{"compound": "NV⁻ center in 3C-SiC with Sn at the cap site under (−2, −2, +2)% strain", "method": "ΔSCF r²SCAN with Berry-phase dipoles", "Stark dipole moment along z [D]": 0.341}